As measured, GaN (wurtzite, P63mc) at ambient pressure has a density of 6.1 g/cm³ (300 K).
Q: What does r2SCAN give for gallium nitride (GaN) in R3m (at a pressure of 7.5 GPa)?
A: The cell length a is 3.144 Å, the unit cell dimension c is 38.47 Å, the ρ is 6.333 g/cm^3, the mean nearest-neighbour (NN) spacing is 1.924 Å, the minimum first-shell distance around Ga is 1.923 Å and the largest Ga–ligand distance in the first coordination shell is 1.927 Å.

Task: estimate the PET-OMat-S (machine-learned potential) result for HfTa2Ti3N6 in P-6m2.
Answer: ΔHf -1.52 eV per atom